First-principles data

compound, space group, case, functional, remark, result
half-Heusler yttrium platinum bismuthide, -, "point defect Ag_Bi, 1 out of 8", PBE, doubtful, substitutional energy 1.75 eV
Al₅Cu₄Fe, #123, -, PET-OMat-S (machine-learned potential), without LO-TO splitting, maximum zone-center phonon frequency (no LO-TO splitting) 401 cm^-1
GaB5As6, Cm, -, HSEsol, -, calculated band gap 1.12 eV
PtCo2Si6, Immm, "(001) surface, 22.8 Å film", PBEsol, -, surface formation energy 1.98 J/m2